DFT results

## Hf2ZnIn in P4/mmm
DFT-r2SCAN results
ΔHf: -0.21 eV per atom

## Ba₂Zn₃InGe₄ in P4̄m2, #115
DFT-r2SCAN results
V/N: 22.8 A^3/atom

## Fe4NiGa2 in R-3m
DFT-r2SCAN results
elastic stiffness constant C11: 297 GPa
elastic stiffness constant C12: 108 GPa
elastic stiffness constant C13: 78.9 GPa
elastic stiffness constant C33: 315 GPa
elastic stiffness constant C44: 64.9 GPa
elastic stiffness constant C14: 40.5 GPa

## BaRhPtIn₂ in P4/nmm, #129
DFT-r2SCAN results
wavelength at the reflectance minimum: 720 nm
minimum reflectance of the dip: 61 %